First-principles data

- Ru7Al (space group Fm-3m): DFT-PBEsol (remark: without LO-TO splitting) highest zone-center phonon 320 cm-1
- K2Ba2BiSb (space group P-4m2): PET-MAD-S 1.6 (machine-learned potential) (remark: without LO-TO splitting) highest zone-center phonon 137 cm-1